DFT results

PET-MAD-S 1.6 (machine-learned potential) run on In2GaB3Al2P8 (space group Pm) finished: energy of formation = -0.2 eV/atom
PBE+D3 run on In3GaTeSe3 (space group Cm), ultrathin sheet, 1L (remark: doubtful: it includes the strain energy of another functional's geometry) finished: energy of formation = -0.4 eV/atom
PET-MAD-S 1.6 (machine-learned potential) run on TiN (titanium nitride) finished: energy of formation = -2.0 eV/atom; vs experiment: formation enthalpy = -338 kJ/mol (rock-salt (B1), 293 K)
DFT-PBEsol run on Cd2AsCl (space group R3m) finished: energy of formation = -0.3 eV/atom